gas-phase dissociative electron attachment e⁻ + TeMeBr → TeMe + Br⁻ by PBE0-D3(BJ)//ωB97X-D3(BJ) (remark: not checked against measurements) → thermochemical threshold at 0 K -1.05 eV